When BaAg2ZnSb (Imm2) is calculated with HISS, the density of states within about 0.2 eV of the Fermi energy is 0.249 states/eV per atom.
We ran r2SCAN meta-GGA on monoclinic Cr7S8 (C2/m, no. 12) (keeping the Cr7Se8 lattice) and found that its density of states within about 0.4 eV of the Fermi energy is 0.384 states/eV per atom, its spin polarisation in the vicinity of the Fermi level is 83.63 % and its highest spin magnetic moment among all atomic sites is 3.743 μB.